First-principles data

r²SCAN+rVV10 run on OH/Si(111) (1 ML, atop), O atom (in ClMoO2; bonded to Mo; accepting an H bond from O; one of 2 alike) of the adsorbed product of the step O-H* + MoO2Cl2 → O-MoO2Cl* + HCl, 0.87 nm⁻² coverage (remark: an idealized termination; the product may have lower forms) finished: length of the O–Mo bond = 1.69 angstrom, H-bond distance as acceptor, measured to the H on the donor O = 1.90 angstrom, Δz above the uppermost heavy atom of the adsorbate-free surface = 1.8 angstrom